HISS run on Fe1 Ge2 Sc2 Zn4 (I4/mmm) finished: DOS near EF (about ±0.2 eV) = 0.232 states/eV per atom, spin polarization near EF = -7.50 %, highest spin moment of any atom = 2.980 Bohr magnetons
HSE06 run on Sc2 Se1 Si1 (R-3m), uniaxially strained by +3% along [11-20] finished: DOS near EF (about ±0.2 eV) = 0.127 states/eV per atom
SCAN run on U2 Zr1 (P6/mmm) finished: DOS near EF (about ±0.2 eV) = 1.969 states/eV per atom, average Fermi velocity = 2.021 10⁵ m/s
AM05 run on La4 Sb1 Sc1 Se2 (P2/m) finished: DOS near EF (about ±0.2 eV) = 1.161 states/eV per atom
optB88-vdW run on Co1 Cu1 Se2 (P-4m2), in the MnCoSe2 lattice finished: DOS near EF (about ±0.2 eV) = 1.104 states/eV per atom, average Fermi velocity = 2.283 10⁵ m/s, spin polarization near EF = -35.98 %, highest spin moment of any atom = 1.697 Bohr magnetons
r²SCAN run on CoAu2AgIn (P3m1) finished: DOS near EF (about ±0.2 eV) = 0.803 states/eV per atom, spin polarization near EF = -63.54 %, highest spin moment of any atom = 1.772 Bohr magnetons
optB88-vdW run on CoGa2 (P4/mmm) finished: DOS near EF (about ±0.2 eV) = 0.584 states/eV per atom, average Fermi velocity = 4.923 10⁵ m/s
PBEsol run on Al5 Co4 Mo1 (P4/mmm), -2.4% biaxial strain parallel to (001) finished: DOS near EF (about ±0.2 eV) = 0.509 states/eV per atom, average in-plane normal stress (+ tensile, − compressive) = -3.472 GPa
LDA run on Sb1 Sc5 (Cmmm) finished: DOS near EF (about ±0.2 eV) = 1.690 states/eV per atom
HISS run on Ag2 N2 Ti1 (P-3m1) finished: DOS near EF (about ±0.2 eV) = 0.191 states/eV per atom
r2SCAN-L run on Pt3 Rh1 (Pm-3m), +2.4% biaxial strain parallel to (001) finished: DOS near EF (about ±0.2 eV) = 1.909 states/eV per atom, average Fermi velocity = 3.132 10⁵ m/s, energy relative to the unstrained structure = 12.54 meV atom⁻¹, average in-plane normal stress (+ tensile, − compressive) = 5.218 GPa
PBEsol+U+SOC run on NdVO3 (Pm-3m) finished: DOS near EF (about ±0.2 eV) = 0.836 states/eV per atom, largest absolute orbital contribution to an atom's magnetic moment = 2.734 Bohr magnetons
r²SCAN run on MnIrNiAl (Pmmm) (remark: doubtful: it relaxed to a cell whose proportions differ from the given one's by over 8%) finished: DOS near EF (about ±0.2 eV) = 0.307 states/eV per atom, average Fermi velocity = 5.089 10⁵ m/s, spin polarization near EF = 25.82 %, Voigt–Reuss–Hill shear modulus = 96.83 GPa, Hill-averaged Young's modulus = 249.8 GPa, highest spin moment of any atom = 3.801 Bohr magnetons
PBEsol run on NiCu5 (R32) finished: DOS near EF (about ±0.2 eV) = 0.433 states/eV per atom
rVV10 run on Cu1 Pt5 (Cmmm), in the Pt5Au lattice finished: DOS near EF (about ±0.2 eV) = 1.117 states/eV per atom
PBEsol+SOC run on Co1 Fe1 Mn1 Ni1 (I-4m2) finished: DOS near EF (about ±0.2 eV) = 1.184 states/eV per atom, highest spin moment of any atom = 1.880 Bohr magnetons, largest absolute orbital contribution to an atom's magnetic moment = 0.044 Bohr magnetons